| Compound | Case | Theory | Remark | Formation energy of the most stable site plus percolation barrier for migration, charge +1 [eV] |
|---|---|---|---|---|
| interstitial H in amorphous InGaZnO4 of low density (4.75 g/cm³) | mean over samples, Fermi level at the conduction band minimum, against ½H2 | DFT-HSE06 | a learned potential made the glass; the activation energy is too high, to judge by measurements | 0.61 |